Compound, System, Theory, Remark, ¹⁷O quadrupole coupling constant (C_Q) [MHz]
amorphous indium zinc oxide with an atomic In:Zn ratio of 5:1, "O atom (bonded to 3 In and 1 Zn; 2.68 Å from the defect) at an O vacancy with one H 2.3 Å away (charge -1; as H on metal; the missing O was bonded to 1 In and 2 Zn; the metals nearest to the vacant site are Zn at 1.5 Å, Zn at 1.6 Å, In at 1.8 Å, In at 3.0 Å and In at 3.7 Å)", HSE06 on r2SCAN geometries, "such values missed their lab check; a learned potential made the glass; it may ionize in a larger cell; metals trap two of the electrons, and in HSE06 such forms are almost never as stable as charge +1", -2.08